According to DFT-r2SCAN, the LaIr$_{2}$Si(010) surface in Cmcm (Ir-terminated, with La beneath) has a surface energy of 1.40 J/m². At the DFT-HSE06 level, interstitial hydrogen neighboring strontium substituting for hafnium (H$_{\mathrm{i}}$–Sr$_{\mathrm{Hf}}$) in HfO$_{2}$ in Pca2$_{1}$ (remark: the host may rearrange around Sr_Hf–H_i(+2); the host may rearrange around Sr_Hf(+2)) shows a binding energy (positive if they attract) (Fermi level at the host's own trapped hole's level) of -0.16 eV. At the r2SCAN+U level, CuMnVO$_{4}$ in Cmcm shows an energy above hull of 25 meV/atom and a density of 4.79 g/cm³. At the r2SCAN with HSE06 band edges level, interstitial hydrogen (H$_{\mathrm{i}}$) in Rb$_{2}$In$_{2}$(Te$_{4}$O$_{10}$)(TeO$_{3}$)$_{2}$ in P$\bar{1}$ shows a unpaired electrons (charge +1) of 0.00, a unpaired electrons (charge 0) of 1 and a unpaired electrons (charge -1) of 0.00. According to DFT-r2SCAN, the BaTa$_{4}$O$_{6}$(101) surface in P4/mmm (TaO$_{2}$-terminated, with TaO$_{2}$ and BaTa beneath and, on the other side, TaO$_{2}$-terminated, with BaTa beneath) has a mean surface energy of 1.94 J/m² and a mean tensile surface stress averaged over directions of 1.5 N/m. At the r2SCAN with HSE06 band edges level, chlorine substituting for oxygen (ClO) in quartz-type BAsO$_{4}$ in P3$_{1}$21 (6c site at fractional coordinates (0.13, 0.72, 0.29), growth optimized for forming this defect) shows a formation energy with Fermi level in mid gap of 3.08 eV. At the r2SCAN with HSE06 band edges level, a phosphorus-site vacancy (VP) in Sr$_{3}$Al$_{2}$P$_{4}$ in C2/c (site (0.16, 0.08, 0.58), multiplicity 8, Wyckoff letter f) shows a transition level above valence band (0/-1) of 1.76 eV and a transition level below conduction band (0/-1) of 0.22 eV. At the r2SCAN with HSE06 band edges level, chromium substituting for germanium (CrGe) in gamma-Ge$_{3}$N$_{4}$ (Wyckoff 8a, (x, y, z) = (0.12, 0.12, 0.12), μ$_{i}$ fixed by the compound's decomposition products) (remark: further charges may be stable) shows a formation energy with Fermi level in mid gap of 1.68 eV. At the DFT-r2SCAN level, the AgAsSeO$_{6}$(0001) surface in P312 (terminated by half a plane of Ag, with 3 O beneath) shows an outer atoms move out from slab middle (Ag) of -0.32 Å. At the r2SCAN with HSE06 band edges level, zinc on the barium site (ZnBa) in BaZn$_{2}$(AsO$_{4}$)$_{2}$ in P2$_{1}$/c (growth conditions most conducive to defect formation) shows a formation energy with Fermi level in mid gap of 1.44 eV. According to r2SCAN+rVV10, the (001) surface of Ba19In9N9 in C2/m (ending in 2 Ba over BaIn and, on the other side, ending in BaN2 over In) has a mean surface energy of 0.70 J/m² and a mean tensile surface stress averaged over directions of -0.2 N/m. According to DFT-r2SCAN, Mn in dilute solid solution in beta-Sn (remark: it replaces Sn) has a heat of solution from its element of 0.54 eV, a change of volume of -11.0 Å³ per solute atom and a solute moment of 4.2 μB. According to DFT-HSE06, aluminum substituting for tin (AlSn) in MgSnN$_{2}$ in Pna2$_{1}$ (remark: further charges may be stable) has a transition level above valence band (0/-1) of 0.50 eV and a transition level below conduction band (0/-1) of 1.77 eV. At the DFT-r2SCAN level, the Rh$_{5}$B$_{4}$(10$\bar{1}$0) surface in P6$_{3}$/mmc (terminated by half a plane of Rh, with Rh$_{3}$B$_{4}$ beneath) shows an outer atoms move out from slab middle (Rh) of -0.08 Å. According to r2SCAN with HSE06 band edges, an indium-site vacancy (VIn) in ScIn(BO$_{3}$)$_{2}$ in R$\bar{3}$ (remark: further charges may be stable) has a transition level above valence band (-2/-3) of 2.23 eV and a transition level below conduction band (-2/-3) of 3.75 eV. At the r2SCAN with HSE06 band edges level, a selenium-site vacancy (VSe) in RhSbSe in P2$_{1}$3 shows an emission width at 300 K (electron capture at charge +1) of 0.25 eV.